Computed values

DFT (r2SCAN) predicts that Hf impurity in Al-Sc compound Al3Sc [#221] (Δμ_i ≤ 0 and vacancy E_f ≥ 0 as the only bounds on the rich limits, no limits from other compounds) (remark: this method missed its lab check; this route is in doubt) has an equilibrium activation energy of diffusion by Al vacancies, from its most stable site (Al-rich) of 5.62 eV and an equilibrium activation energy of diffusion by Al vacancies, from its most stable site (Sc-rich) of 2.34 eV.

optB86b-vdW on r²SCAN geometries gives Ru impurity in Ni-Al compound NiAl [#221] (Δμ_i ≤ 0 and vacancy E_f ≥ 0 as the only bounds on the rich limits, no limits from other compounds) (remark: the same calculation in r2SCAN missed its lab check; this route is in doubt) an equilibrium activation energy of diffusion by Al vacancies, from its most stable site (Ni-rich) of 3.20 eV and an equilibrium activation energy of diffusion by Al vacancies, from its most stable site (Al-rich) of 6.39 eV.

DFT (r2SCAN) predicts that Mg impurity in Cu-Al compound CuAl2 [#140] (Δμ_i ≤ 0 and vacancy E_f ≥ 0 as the only bounds on the rich limits, no limits from other compounds) (remark: this method missed its lab check; this route is in doubt) has an equilibrium activation energy of diffusion by Al vacancies, from its most stable site (Cu-rich) of 1.61 eV and an equilibrium activation energy of diffusion by Al vacancies, from its most stable site (Al-rich) of 1.85 eV.

optB86b-vdW on r²SCAN geometries gives Fe impurity in Ti-Al compound TiAl3 [#139] (Δμ_i ≤ 0 and vacancy E_f ≥ 0 as the only bounds on the rich limits, no limits from other compounds) (remark: the same calculation in r2SCAN missed its lab check; this route is in doubt) an equilibrium activation energy of diffusion by Al vacancies, from its most stable site (Ti-rich) of 2.53 eV and an equilibrium activation energy of diffusion by Al vacancies, from its most stable site (Al-rich) of 4.66 eV.